{"compound": "wurtzite BeO", "system": "substitutional boron on the beryllium site complexed with substitutional boron on the beryllium site, charge -2, C1 symmetry", "method": "DFT-r2SCAN", "minimum B-O bond distance at the defect site [Å]": 1.393, "length of the 2nd shortest B–O bond at the defect center [Å]": 1.435, "net spin magnetic moment [Bohr magnetons]": 0}